Computed values

AM05 predicts that Ru₄VZr₃ [Im3̄m] (remark: doubtful: it includes the strain energy of another functional's geometry) has an energy of mixing from VRu and ZrRu in the Pm-3m structure of 86.01 meV/atom.